First-principles data

Q: What does DFT (PBE) give for As2Cu3K3 [R-3m]?
A: The ΔH_f is -0.32 eV atom⁻¹.

Q: What does r2SCAN meta-GGA give for GaLiSn [P6_3mc]?
A: The ΔH_f is -0.28 eV atom⁻¹.

Task: estimate the r2SCAN meta-GGA result for Cu2O4SrZn [I4mm].
Answer: ΔH_f -1.37 eV atom⁻¹

Task: estimate the r2SCAN meta-GGA result for CrReO6 [P1].
Answer: ΔH_f -1.67 eV atom⁻¹

Q: What does r2SCAN meta-GGA give for ZnHfF6 [R-3]?
A: The ΔH_f is -3.51 eV atom⁻¹.

Task: estimate the r2SCAN+U result for Ni3O8Pb2 [C2/m].
Answer: ΔH_f -0.92 eV atom⁻¹

Q: What does DFT (PBE) give for TeO3 (tellurium trioxide) [R-3c]?
A: The ΔH_f is -0.75 eV atom⁻¹.
In experiments on TeO3 (R-3c), the formation enthalpy is -348 kJ/mol (298 K).

Q: What does r2SCAN meta-GGA give for Cu2Ga2Nd [I4/mmm]?
A: The ΔH_f is -0.45 eV atom⁻¹.